[HSE06@PBE] BSb, isolated sheet: CBM depth below vacuum = 4.04 eV
[RPBE] GaS, sheet: CBM depth below vacuum = 3.57 eV
[GGA-PBEsol] Mo3WO12, isolated sheet, uniaxially strained in-plane by +2%, normal to a shortest lattice vector (remark: doubtful): CBM depth below vacuum = 8.00 eV
[WC] GeSb2Se2Te2, isolated sheet, uniaxial strain εxx = +0.75%, x ∥ shortest lattice vector (remark: doubtful): CBM depth below vacuum = 5.25 eV
[vdW-DF] BaSb2Te4, isolated sheet: CBM depth below vacuum = 4.70 eV
[HSE] SnSe2, sheet, +1.5% biaxial strain in its plane: CBM depth below vacuum = 5.11 eV
[r²SCAN] CaH4MgO4, isolated sheet, fixed CaH4CdO4 cell: CBM depth below vacuum = 0.93 eV
[DFT-LDA] ReWNbS6, isolated sheet: CBM depth below vacuum = 4.71 eV
[GGA-PBEsol] MoWS4, isolated sheet: CBM depth below vacuum = 4.03 eV
[GGA-PBEsol] AlIn4GaTe3Se3, sheet, -1.5% biaxial strain in its plane (remark: doubtful): CBM depth below vacuum = 3.66 eV
[HSE] Hf2SnS6, sheet: CBM depth below vacuum = 5.23 eV
[HSE] ScSbTe2Se, isolated sheet (remark: doubtful): CBM depth below vacuum = 4.41 eV
[r²SCAN] ZrSSe, sheet (remark: doubtful): CBM depth below vacuum = 5.21 eV
[DFT-LDA] ZrNCl, sheet, +0.75% uniaxial strain in its plane, at right angles to a shortest lattice vector: CBM depth below vacuum = 5.06 eV
[BLYP+D3] Ga6TeSe3S2, sheet (remark: doubtful): CBM depth below vacuum = 4.14 eV
[PBE0@PBE] In2SeS, isolated sheet, uniaxially strained in-plane by +2%, normal to a shortest lattice vector: CBM depth below vacuum = 3.83 eV